Hf3O12Ra4Ti (P4/mmm, no. 123) by G₀W₀@r2SCAN, with spin-orbit coupling where it matters, at 300 K -> G0W0 hole density-of-states effective mass 2.06 m₀
BaCaMgP2 (Cmc2_1, no. 36) by r2SCAN meta-GGA -> cell volume per atom 27 A^3/atom
C2PtU2 (I4/mmm, no. 139) by r2SCAN meta-GGA -> maximum on-site magnetic moment 1.32 μ_B, magnetization 0.48 T, unsigned degree of spin polarisation at E_F 35 %, energy of the lowest non-ferromagnetic order relative to the ferromagnetic state 33 meV per magnetic atom
(0 0 1) CaNa2O12P4 surface (P4/nbm, no. 125) by r2SCAN meta-GGA (remark: may be polar) -> γ_surf 2.4 J m-2
Cu2MgSe4Sn (I-42m, no. 121) by r2SCANh -> heat of formation -0.7 eV atom⁻¹
Ta3O8 (Pmc21) by HSE06 hybrid DFT (remark: the magnetic order is undecided) -> maximum on-site magnetic moment 0.79 μ_B, magnetization 0.00 T, energy of the lowest non-ferromagnetic order relative to the ferromagnetic state -37 meV per magnetic atom
Zr2Zn3Al (R-3m) by DFT (PBEsol) (remark: the magnetic order is undecided) -> magnetic moment per atom 0.1 Bohr magnetons per atom
In2O7Ti2 (Fd-3m, no. 227) by r2SCAN+U -> K_0 205 GPa
(0001) In2SSe surface (P3m1, no. 156) by r2SCAN+rVV10 -> γ_surf 0.1 J m-2
MgFe4 (I4/m) by r2SCAN, with independent particles -> k (film, λ = 193 nm) 1.81, index of refraction of the film at 193 nm 1.69, layer thickness d (OD = 3, λ = 193 nm) 60 nm
ClNSi (Pca2_1, no. 29) by r2SCAN meta-GGA (remark: without LO-TO splitting) -> highest-frequency Γ mode without LO–TO splitting 998 cm^-1
GeSb4SnZn2 (I-4, no. 82) by r2SCAN meta-GGA -> lattice thermal conductivity along the most conductive direction at room temperature (BTE, r2SCAN) 12.86 W/(m K)
(0001) La4O2Si surface (R-3m, no. 166) by r2SCAN+rVV10 -> vacuum work function 3.5 eV
CoGeNa2O4 (Pmn2_1, no. 31) by r2SCAN+U, with HSE06's ε∞ -> total (electronic + ionic) dielectric constant 6
defect chalcopyrite HgIn2Te4 by r2SCAN meta-GGA -> high-frequency dielectric constant 9.45, lowest Γ-point optical vibrational wavenumber 38 cm^-1, highest zone-centre vibrational frequency including the LO shift 179 cm^-1, max. principal static dielectric constant ε_s 14.1 [measured: HgIn2Te4 (defect stannite, I-42m): electronic permittivity 8.53 (single crystal, along c, 300 K, infrared reflectivity)]
CsErS2 (R-3m, no. 166) by r2SCAN+rVV10 -> crystallographic density D_x 5.41 g/cc, signed distance to the hull of all other phases (positive above) -85 meV atom⁻¹
wurtzite BeSe (P63mc) by r2SCAN meta-GGA -> calculated lowest direct bandgap 4.59 eV [measured: BeSe (zincblende, F-43m): smallest direct gap 5.5 eV (direct gap at zone centre)]
Ba3Li2Pb5 (Immm, no. 71) by Meep, on r2SCAN -> wire-grid polarizer extinction ratio at 365 nm 25.3 dB, wire-grid polarizer transmittance at 365 nm 67 %
BaCu2Te2 (Pnma, no. 62) by r2SCAN+rVV10 -> cell volume per atom 25 A^3/atom
GeP4SnZn2 (I-4, no. 82) by HSE06 hybrid DFT -> HSE06 BTE lattice thermal conductivity κ_L in the best-conducting direction at room temperature 33.11 W/(m K)
BMn3 (Cmcm, no. 63) by r2SCAN meta-GGA -> K_0 112 GPa
CTa2Zr (I4/mmm, no. 139) by r2SCAN meta-GGA -> cell volume per atom 16 A^3/atom
Sc4TiN5 (I4/m) by r2SCAN meta-GGA -> minimum plasma frequency over all directions 3.80 eV, plasma frequency maximized over polarization directions 4.24 eV, plasma frequency along the a axis 3.80 eV, ω_p,b 3.80 eV, c-axis plasma frequency 4.24 eV, rms Fermi velocity 6.13 10⁵ m/s
In2Pt2Sc (P-3m1, no. 164) by r2SCAN, harmonic -> lowest zone-center optical phonon frequency from r2SCAN (imaginary modes shown as negative) 81 cm^-1, r2SCAN maximum zone-center phonon frequency without the nonanalytic correction 226 cm^-1, lowest phonon frequency at cell-doubling wave vectors from r2SCAN (negative values denote imaginary modes) 47 cm^-1, max. imag. phonon freq. (r2SCAN, listed as negative, 0 if none) 0 cm^-1, highest phonon frequency calculated with r2SCAN 259 cm^-1, ⟨ω_ph⟩ (r2SCAN) 128 cm^-1